DFT results

Formula; Space group; System; Method; Electron effective mass [m_e]
chalcopyrite CdSiAs2; I-42d; -2.25% (100) biaxial strain, out-of-plane dimension fixed; vdW-DF2; 0.06